formula	system	theory	remark	result
hafnon (HfSiO<sub>4</sub>)	phosphorus atom occupying a silicon lattice site paired with a lanthanum atom occupying a hafnium lattice site	HSE06 hybrid DFT	-	metastable trap level E<sub>t</sub> − E<sub>v</sub> (0/−) 6.77 eV; metastable trap depth E<sub>c</sub> − E<sub>t</sub> (0/−) 0.47 eV; metastable trap level E<sub>t</sub> − E<sub>v</sub> (−/2−) 5.08 eV; metastable trap depth E<sub>c</sub> − E<sub>t</sub> (−/2−) 2.16 eV
baddeleyite-type HfO<sub>2</sub>	silicon atom occupying a hafnium lattice site paired with a sulfur atom occupying an oxygen lattice site	HSE06 hybrid DFT	S_O–Si_Hf(+4) has rearranged away from the named sites; a level of S_O–Si_Hf may be missing	metastable trap level E<sub>t</sub> − E<sub>v</sub> (4+/3+) 3.37 eV; metastable trap depth E<sub>c</sub> − E<sub>t</sub> (4+/3+) 2.31 eV